DFT results

compound, space group, method, remark, energy of mixing from BaPd2PAs and BaPd2PSb in the P4mm structure [meV/atom]
Ba3Pd6P3Sb2As, Cm, DFT-PBE, doubtful: it includes the strain energy of another functional's geometry, 5.792